First-principles data

According to HSE06+SOC, the interface of AlSb with InxGa1−xSb (x = 0.1875), coherently strained to (001)-oriented In0.1875Ga0.8125Sb has a CBO (In0.1875Ga0.8125Sb − AlSb) of -0.661 eV, a VBO (AlSb − In0.1875Ga0.8125Sb) of -0.471 eV, a computed energy gap of AlSb of 1.504 eV and a computed energy gap of In0.1875Ga0.8125Sb of 0.372 eV. According to HSE06+SOC, GaSb/Zn0.9375Mg0.0625Te on GaSb(110) (remark: this method failed a lab check: barrier for electrons) has a CBO (Zn0.9375Mg0.0625Te − GaSb) of 0.548 eV. At the HSE06+SOC level, the interface of ZnSe with MgS1−xSex (x = 0.1875), coherently strained to (001)-oriented ZnSe shows a CBO (MgS0.8125Se0.1875 − ZnSe) of 0.474 eV, a VBO (ZnSe − MgS0.8125Se0.1875) of 1.306 eV, a computed energy gap of ZnSe of 2.323 eV and a computed energy gap of MgS0.8125Se0.1875 of 4.103 eV. According to HSE06+SOC, the interface of InxGa1−xAs (x = 0.75) with In0.25Al0.3125Ga0.4375Sb, coherently strained to (110)-oriented InAs has a CBO (In0.25Al0.3125Ga0.4375Sb − In0.75Ga0.25As) of 1.179 eV, a VBO (In0.75Ga0.25As − In0.25Al0.3125Ga0.4375Sb) of -0.573 eV, a computed energy gap of In0.75Ga0.25As of 0.174 eV and a computed energy gap of In0.25Al0.3125Ga0.4375Sb of 0.780 eV. According to HSE06+SOC, Hg0.5625Zn0.4375S/Zn0.375Cd0.625S on GaAs(001) has a CBO (Zn0.375Cd0.625S − Hg0.5625Zn0.4375S) of 0.646 eV, a VBO (Hg0.5625Zn0.4375S − Zn0.375Cd0.625S) of 0.382 eV, a computed energy gap of Hg0.5625Zn0.4375S of 1.402 eV and a computed energy gap of Zn0.375Cd0.625S of 2.430 eV. At the a dielectric-dependent hybrid+SOC level, the interface of SrHfO3 with Sr0.5Pb0.5Zr0.25Ti0.75O3, coherently strained to (001)-oriented KNbO3 (remark: this method failed a lab check: barrier for electrons) shows a CBO (Sr0.5Pb0.5Zr0.25Ti0.75O3 − SrHfO3) of -2.299 eV. According to HSE06+SOC, AlAs0.8125P0.1875/In0.1875Ga0.8125As on In0.5Ga0.5P(001) has a CBO (In0.1875Ga0.8125As − AlAs0.8125P0.1875) of -0.201 eV, a VBO (AlAs0.8125P0.1875 − In0.1875Ga0.8125As) of -0.715 eV, a computed energy gap of AlAs0.8125P0.1875 of 1.946 eV and a computed energy gap of In0.1875Ga0.8125As of 1.030 eV. According to a dielectric-dependent hybrid+SOC, the interface of KxNa1−xNbO3 (x = 0.5) with NaTaO3, coherently strained to (001)-oriented SrTiO3 (remark: this method failed a lab check: barrier for electrons) has a CBO (NaTaO3 − K0.5Na0.5NbO3) of 0.987 eV. At the HSE06+SOC level, the interface of AlP1−xSbx (x = 0.25) with Si1−xGex (x = 0.875), coherently strained to (110)-oriented Ge (remark: this method failed a lab check: barrier for electrons) shows a CBO (Si0.125Ge0.875 − AlP0.75Sb0.25) of 0.198 eV. At the HSE06+SOC level, the interface of CdxMg1−xS (x = 0.5625) with In0.125Ga0.875As0.75Sb0.25, coherently strained to (110)-oriented InP (remark: this method failed a lab check: barrier for electrons) shows a CBO (In0.125Ga0.875As0.75Sb0.25 − Cd0.5625Mg0.4375S) of -0.196 eV. At the HSE06+SOC level, the interface of InP1−xSbx (x = 0.375) with InAs, coherently strained to (001)-oriented InAs shows a CBO (InAs − InP0.625Sb0.375) of -0.442 eV, a VBO (InP0.625Sb0.375 − InAs) of 0.211 eV, a computed energy gap of InP0.625Sb0.375 of 0.531 eV and a computed energy gap of InAs of 0.300 eV. According to HSE06+SOC, the interface of InxAl1−xAs (x = 0.375) with InxGa1−xAs (x = 0.0625), coherently strained to (110)-oriented In0.5625Ga0.4375P has a CBO (In0.0625Ga0.9375As − In0.375Al0.625As) of -0.286 eV, a VBO (In0.375Al0.625As − In0.0625Ga0.9375As) of -0.183 eV, a computed energy gap of In0.375Al0.625As of 1.611 eV and a computed energy gap of In0.0625Ga0.9375As of 1.142 eV. According to a dielectric-dependent hybrid+SOC, the interface of YScO3 with Ba0.5Sr0.5Sn0.25Ge0.75O3, coherently strained to (001)-oriented Na0.5Ag0.5TaO3 (remark: this method failed a lab check: barrier for electrons) has a CBO (Ba0.5Sr0.5Sn0.25Ge0.75O3 − YScO3) of -4.776 eV. According to HSE06+SOC, the interface of GaAs1−xSbx (x = 0.875) with Al0.1875Ga0.8125As0.125Sb0.875, coherently strained to (001)-oriented InAs0.8125P0.1875 has a CBO (Al0.1875Ga0.8125As0.125Sb0.875 − GaAs0.125Sb0.875) of 0.148 eV, a VBO (GaAs0.125Sb0.875 − Al0.1875Ga0.8125As0.125Sb0.875) of 0.072 eV, a computed energy gap of GaAs0.125Sb0.875 of 0.574 eV and a computed energy gap of Al0.1875Ga0.8125As0.125Sb0.875 of 0.794 eV. According to a dielectric-dependent hybrid+SOC, β-In0.5Ga1.5O3/β-Al0.75In0.5Ga0.75O3 on β-Al0.75In0.5Ga0.75O3(001) has a CBO (β-Al0.75In0.5Ga0.75O3 − β-In0.5Ga1.5O3) of 0.361 eV, a computed energy gap of β-In0.5Ga1.5O3 of 4.558 eV and a computed energy gap of β-Al0.75In0.5Ga0.75O3 of 4.942 eV. At the HSE06+SOC level, Zn0.1875Mg0.8125Se/ZnSe0.6875Te0.3125 on InP(001) shows a CBO (ZnSe0.6875Te0.3125 − Zn0.1875Mg0.8125Se) of -0.259 eV, a VBO (Zn0.1875Mg0.8125Se − ZnSe0.6875Te0.3125) of -1.174 eV, a computed energy gap of Zn0.1875Mg0.8125Se of 3.220 eV and a computed energy gap of ZnSe0.6875Te0.3125 of 1.786 eV. According to a dielectric-dependent hybrid+SOC, the interface of SrTiO3 with AgNbO3, coherently strained to (001)-oriented SrTiO3 (remark: this method failed a lab check: barrier for electrons) has a CBO (AgNbO3 − SrTiO3) of -0.667 eV. At the HSE06+SOC level, the interface of InxGa1−xN (x = 0.125) with GaN, coherently strained to (10−10)-oriented ZnO shows a CBO (GaN − In0.125Ga0.875N) of 0.275 eV, a computed energy gap of In0.125Ga0.875N of 2.746 eV and a computed energy gap of GaN of 3.047 eV. At the HSE06+SOC level, Al0.625Ga0.375As0.5Sb0.5/In0.5Al0.5As0.875Sb0.125 on InP(001) shows a CBO (In0.5Al0.5As0.875Sb0.125 − Al0.625Ga0.375As0.5Sb0.5) of -0.543 eV, a VBO (Al0.625Ga0.375As0.5Sb0.5 − In0.5Al0.5As0.875Sb0.125) of 0.191 eV, a computed energy gap of Al0.625Ga0.375As0.5Sb0.5 of 1.558 eV and a computed energy gap of In0.5Al0.5As0.875Sb0.125 of 1.205 eV. According to a dielectric-dependent hybrid+SOC, the interface of β-(InxGa1−x)2O3 (x = 0.125) with β-(AlxGa1−x)2O3 (x = 0.125), coherently strained to (001)-oriented β-Al0.25Ga1.75O3 has a CBO (β-Al0.25Ga1.75O3 − β-In0.25Ga1.75O3) of 0.395 eV, a computed energy gap of β-In0.25Ga1.75O3 of 4.898 eV and a computed energy gap of β-Al0.25Ga1.75O3 of 5.297 eV. According to HSE06+SOC, the interface of InxAl1−xN (x = 0.3125) with InxGa1−xN (x = 0.375), coherently strained to (0001)-oriented In0.1875Ga0.8125N has a CBO (In0.375Ga0.625N − In0.3125Al0.6875N) of -0.759 eV, a computed energy gap of In0.3125Al0.6875N of 2.959 eV and a computed energy gap of In0.375Ga0.625N of 1.885 eV. According to HSE06+SOC, the interface of Hg0.1875Zn0.8125S0.8125Te0.1875 with Ge, coherently strained to (110)-oriented Ge (remark: this method failed a lab check: barrier for electrons) has a CBO (Ge − Hg0.1875Zn0.8125S0.8125Te0.1875) of 0.161 eV. According to HSE06+SOC, the interface of ZnSe with GaAs1−xPx (x = 0.4375), coherently strained to (110)-oriented ZnSe (remark: this method failed a lab check: barrier for electrons) has a CBO (GaAs0.5625P0.4375 − ZnSe) of 0.078 eV. At the HSE06+SOC level, the interface of AlxGa1−xAs (x = 0.4375) with AlAs1−xPx (x = 0.125), coherently strained to (001)-oriented GaAs shows a CBO (AlAs0.875P0.125 − Al0.4375Ga0.5625As) of -0.326 eV, a VBO (Al0.4375Ga0.5625As − AlAs0.875P0.125) of 0.384 eV, a computed energy gap of Al0.4375Ga0.5625As of 1.916 eV and a computed energy gap of AlAs0.875P0.125 of 1.974 eV. At the HSE06+SOC level, the interface of AlxGa1−xN (x = 0.9375) with AlxGa1−xN (x = 0.625), coherently strained to (0001)-oriented GaN shows a CBO (Al0.625Ga0.375N − Al0.9375Ga0.0625N) of -0.479 eV, a computed energy gap of Al0.9375Ga0.0625N of 4.930 eV and a computed energy gap of Al0.625Ga0.375N of 4.310 eV. According to HSE06+SOC, the interface of ZnSe1−xTex (x = 0.625) with HgxCd1−xS (x = 0.5625), coherently strained to (001)-oriented CdS0.4375Se0.5625 has a CBO (Hg0.5625Cd0.4375S − ZnSe0.375Te0.625) of -1.463 eV, a VBO (ZnSe0.375Te0.625 − Hg0.5625Cd0.4375S) of 0.645 eV, a computed energy gap of ZnSe0.375Te0.625 of 1.776 eV and a computed energy gap of Hg0.5625Cd0.4375S of 0.959 eV. According to HSE06+SOC, the interface of AlAs1−xSbx (x = 0.0625) with InxGa1−xAs (x = 0.0625), coherently strained to (001)-oriented GaAs has a CBO (In0.0625Ga0.9375As − AlAs0.9375Sb0.0625) of -0.150 eV, a VBO (AlAs0.9375Sb0.0625 − In0.0625Ga0.9375As) of -0.436 eV, a computed energy gap of AlAs0.9375Sb0.0625 of 1.778 eV and a computed energy gap of In0.0625Ga0.9375As of 1.191 eV. At the a dielectric-dependent hybrid+SOC level, the interface of SrZrO3 with LaScO3, coherently strained to (001)-oriented SrZrO3 (remark: this method failed a lab check: barrier for electrons) shows a CBO (LaScO3 − SrZrO3) of 0.710 eV. At the a dielectric-dependent hybrid+SOC level, the interface of PbTiO3 with SrSnO3, coherently strained to (001)-oriented PbTiO3 (remark: this method failed a lab check: barrier for electrons) shows a CBO (SrSnO3 − PbTiO3) of 0.307 eV. According to a dielectric-dependent hybrid+SOC, the interface of KxAg1−xNbO3 (x = 0.5) with PbHfxSn1−xO3 (x = 0.25), coherently strained to (001)-oriented KTaO3 (remark: this method failed a lab check: barrier for electrons) has a CBO (PbHf0.25Sn0.75O3 − K0.5Ag0.5NbO3) of 0.855 eV. At the HSE06+SOC level, the interface of AlP with AlxGa1−xP (x = 0.125), coherently strained to (001)-oriented GaP shows a CBO (Al0.125Ga0.875P − AlP) of 0.549 eV, a VBO (AlP − Al0.125Ga0.875P) of -0.523 eV, a computed energy gap of AlP of 2.204 eV and a computed energy gap of Al0.125Ga0.875P of 2.230 eV. At the a dielectric-dependent hybrid+SOC level, the interface of β-(AlxGa1−x)2O3 (x = 0.375) with β-AlInxGa1−xO3 (x = 0.25), coherently strained to (−201)-oriented β-Ga2O3 shows a CBO (β-AlIn0.25Ga0.75O3 − β-Al0.75Ga1.25O3) of 0.074 eV, a computed energy gap of β-Al0.75Ga1.25O3 of 5.731 eV and a computed energy gap of β-AlIn0.25Ga0.75O3 of 5.746 eV.